Calculated properties

* wurtzite aluminum nitride in P63mc, no. 186, complex of Sc substituting for Al and B substituting for Al, charge 0, atom: N with 1 B at 1.62 Å, 2 Al at 1.91 to 1.92 Å and 1 Sc at 2.08 Å, 1.6 Å from the defect: r²SCAN Bader charge of N (ground state) -2.20 e, change in the Bader charge of N (from the perfect crystal) 0.20 e
* zincblende GeSi, Cr substituting for Ge, ordered structure, charge state -1, 3 unpaired electrons, free-carrier scattering neglected: PBEsol (partly with r²SCAN force constants) + T-matrix and Boltzmann transport (remark: the same calculation in r2SCAN missed its lab check on dopants that give free carriers; leaves out scattering by the defect's spin or reorientation; rough, as its electronic state depends on the k-points; the real, disordered material conducts heat much less well) threshold defect concentration (lowering the lattice thermal conductivity at 300 K by 10%) 6.5e+17 cm⁻³, threshold defect concentration (lowering the lattice thermal conductivity at 300 K by 50%) 1.5e+19 cm⁻³
* decomposition of adsorbed (CH3)2NNH2 to adsorbed N(CH3)2 and adsorbed NH2 on Mo(110) with 10.7 preadsorbed O atoms per nm², cell cross-section 1.12 nm^2: r²SCAN+rVV10//rev-vdW-DF2 (remark: the same calculation in rev-vdW-DF2 missed its lab check on clean surfaces' barriers; the layer rearranges into a higher form than its reference, and a lower one may exist; the layer has a lower arrangement that the search missed) activation barrier from the adsorbed reactant 0.83 eV
* water attack on the SiN_x model cluster Si(OH)3-NHSiH3 in the aqueous phase with rupture of the Si–N bond, etchant at 1 mol/L, no additional explicit waters, direct adduct-free path: LC-ωPBE-D3(BJ)/SMD//B3LYP-D4 (remark: this method missed its lab check; ωB97M-V's Si-N barriers are far below those from measured etch rates) Gibbs energy barrier at 25 °C (largest rise from the reactants or any minimum reached first) 131.6 kJ/mol, log10 of the Eyring rate per bond in s⁻¹ (25 °C, in pure water) -10.3
* (101)-oriented α-cristobalite SiO2 with a single-silanol surface concentration of 4.9 × 10¹⁴ cm⁻², O atom (in C4FeO4; bonded to C; O-C 1.14 Å; one of 2 alike) of the adsorbed product of the step Fe(CO)5 → Fe(CO)4* + CO, at a coverage of 0.61/nm²: r²SCAN ΔSCF on r²SCAN+rVV10 geometries (remark: not checked against measurements; the product may have lower forms) initial-state part of the O 1s shift (relative to O bonded to C in gaseous Fe(CO)5, a mean over 5 such atoms) -0.19 eV
* silicon (100)-(2×1) surface with one OH group and one hydrogen atom per dimer and the groups lined up on one side of the row, band of the bend of OH bonded to Si (the higher in wavenumber of 2 such; one mode per cell) at the reacting site before the step O-H* + O-MoO2Cl* → (O)2MoO2* + HCl (earlier: MoO2Cl2 binds at O-H and loses Cl as HCl), supercell cross-section 1.2 nm²: GGA-PBEsol (remark: not checked against measurements; another conformer than in r2SCAN+rVV10; rough, from few k-points) infrared intensity (per cell, summed over both in-plane directions) 110 km/mol
* H-terminated Ge(110) (one H per surface Ge atom), etch step (*Ge)(*GeH)2Ge• + FNO(g) → (*Ge)(*GeH)2GeF + NO(g) (the dangling bond taking F from FNO), supercell cross-section 1.36 nm²: r²SCAN+rVV10 (remark: its k-points omit Γ, so the gap may be too wide) highest occupied level of the slab (before the step, relative to vacuum) -4.88 eV, lowest unoccupied level of the slab (before the step, relative to vacuum) -4.07 eV, highest occupied level of the slab (after the step, with any gaseous product gone, relative to vacuum) -5.18 eV, lowest unoccupied level of the slab (after the step, with any gaseous product gone, relative to vacuum) -3.05 eV
* a-Ga-Zn-O (cation ratio Ga:Zn = 2:1), H atom (neighbours Ga at 1.65 Å (which has 4 O), Zn at 1.68 Å (3 O); nearest O at 2.63 and 2.65 Å) at an O vacancy holding two H (charge +2; as one H on metal and a hydroxyl; the missing O was bonded to 2 Ga and 1 Zn; nearest metals Zn at 1.7 Å, Ga at 1.8 Å, Ga at 3.1 Å, Ga at 3.3 Å and Ga at 3.3 Å): HSE06 on r²SCAN geometries (remark: such values missed their lab check, which had only other elements; a learned potential made the glass; includes a lasting rearrangement of the glass) quadrupole coupling C_Q of ²H 0.085 MHz, field-gradient asymmetry η 0.28
* CH2CHCH on Al/Ir-terminated IrAl(110) with 3.9 preadsorbed Al atoms/nm², cell cross-section 1.02 nm^2: rev-vdW-DF2 (remark: this method missed its lab check on clean surfaces) formation energy (against CH4(g) and H2(g)) 1.96 eV, change in adsorption energy from the clean surface (positive if weaker) -0.84 eV
* monoclinic hafnium oxide in P21/c, no. 14, complex of the H interstitial and Ca substituting for Hf, charge state -1: r²SCAN (remark: such values missed their lab check) initial-state O 1s binding-energy shift from the perfect crystal (one atom 1.4 Å from the defect's centre) 0.67 eV, initial-state O 1s binding-energy shift from the perfect crystal (one atom 1.7 Å from the defect's centre) -0.54 eV, initial-state O 1s binding-energy shift from the perfect crystal (one atom 2.4 Å from the defect's centre) -0.64 eV, initial-state O 1s binding-energy shift from the perfect crystal (one atom 2.6 Å from the defect's centre) -0.50 eV, initial-state O 1s binding-energy shift from the perfect crystal (one atom 2.7 Å from the defect's centre) -0.62 eV, initial-state O 1s binding-energy shift from the perfect crystal (one atom 3.1 Å from the defect's centre) -0.67 eV
* non-defective Al–O bond near the amorphous Al2O3/1L-MoS2 interface, 2.1 Å into the amorphous Al2O3 from interface 1, total charge 0, reaction: Al-O + H2 → Al-H + H-O: r²SCAN+rVV10 (remark: one path at one site in one model; may include a change elsewhere in the stack; the end differs between HSE06 and r2SCAN; not checked against measurements) reverse barrier 0.45 eV, reaction energy (final less initial state) 1.31 eV
* non-crystalline In–Ga–Zn oxide with [In]:[Ga]:[Zn] = 5:1:3, In atom (with a share of the trapped electrons; neighbours O at 2.16, 2.18, 2.23 and 2.28 Å; nearest metal Ga at 2.86 Å; 2.08 Å from the defect) at an O vacancy holding one H (charge -1; as H on metal; the missing O was bonded to 2 In, 1 Ga and 1 Zn; nearest metals Ga at 1.8 Å, In at 2.1 Å, In at 2.2 Å, Zn at 2.2 Å and In at 3.5 Å): HSE06 on r²SCAN geometries (remark: such values missed their lab check, which had only other elements; a learned potential made the glass; it may ionize in a larger cell; metals trap two of the electrons, and in HSE06 such forms are almost never as stable as charge +1; the sign means little, as η is near 1) quadrupole coupling C_Q of ¹¹⁵In -269 MHz, field-gradient asymmetry η 0.98